Simulation summary

indium chromium platinum oxide (In6Cr2PtO8) (space group R-3m)
functional: r²SCAN
largest spin moment on one atom: 2.830 μB